{"compound": "TiVN2", "space_group": "R-3m", "method": "DFT-PBEsol", "volume [Å³ per atom]": 8.8}
{"compound": "MgBeSe2 (magnesium beryllium selenide)", "space_group": "I-42d, no. 122", "method": "DFT (r2SCAN)", "volume [Å³ per atom]": 21.3}